{"formula": "V6CrOs3Ru2", "sg": "No. 71", "xc": "r²SCAN", "average distance from Os to its 8 nearest neighbors [angstrom]": 2.582}
{"formula": "V6CrOsRu4", "sg": "No. 71", "xc": "r²SCAN", "average distance from Os to its 8 nearest neighbors [angstrom]": 2.575}
{"formula": "Ta6OsRu", "sg": "No. 12", "xc": "r²SCAN", "average distance from Os to its 8 nearest neighbors [angstrom]": 2.784}